Calculated properties

According to PBEsol, the (010) facet of orthorhombic InAl2P3 (Imm2) (11.9 Å thick layer) has a mean nearest-neighbor separation of 2.378 Å, a vertical distance between the film's topmost and bottommost nuclei of 10.51 Å and a minimum interatomic distance of 2.335 Å.
According to RPBE, the point defect Mn_Ti in C14 Laves phase TiFe2 (25% Mn substitution) (remark: doubtful) has a density of states within about 0.4 eV of the Fermi energy of 1.008 states/eV per atom, a spin polarization near the Fermi level of -0.71 %, a net magnetic moment of the simulation cell (spin only) of 14.13 μ_B and a largest on-site spin moment of 3.226 μ_B.
At the PBEsol level, a thin film exposing the (11-20) face of ordered In0.5Ga0.5N (thickness: approx. 8 Å, indexing: ordered cell, substitution: Al for outermost In) shows an ionization potential of 5.57 eV.
According to r2SCAN, the (001) facet of orthorhombic SbTe2I (Pmma) (5.7 Å thick layer) has a workfunction of 5.26 eV.
According to PBEsol, the (110) facet of tetragonal Pb3Se2Te (I4/mmm) (9.3 Å thick layer) has a mean nearest-neighbor separation of 3.014 Å, a vertical distance between the film's topmost and bottommost nuclei of 6.436 Å and a minimum interatomic distance of 2.929 Å.
According to r2SCAN, the point defect C_N[0] (site 2 of 2) in orthorhombic Hf2TiCN2 (Imm2) (30-atom host supercell) has a density of states within about 0.4 eV of the Fermi energy of 0.281 states/eV per atom.
According to r2SCAN, monoclinic MgCdCaO3 (C2/m) has an average distance from Ca to its 4 nearest neighbors of 2.258 Å.
At the PBEsol level, the point defect F_O in cuprite Cu2O (1 out of 8) (remark: doubtful) shows a ΔE_sub of 1.28 eV.
According to LDA, a 2D form of rhombohedral SnBiSbTe4 (R3m) (2-layer) has an energy of cleavage of 0.30 J m-2.
According to WC, the (11-20) facet of rhombohedral ordered Sc0.75In0.25N (R-3m) (6.4 Å thick layer) has a calculated band gap of 0.94 eV.
According to PET-OMat-S (machine-learned potential), the (11-20) facet of rhombohedral ordered ZnS0.5Se0.5 (R3m) (3.9 Å thick layer) has a surface energy per unit area of 0.26 J m-2.
According to PBEsol, the (001) surface of ZrSi2 (Fddd) (4.5 Å film) has a mean nearest-neighbor separation of 2.506 Å, a vertical distance between the film's topmost and bottommost nuclei of 2.175 Å and a minimum interatomic distance of 2.422 Å.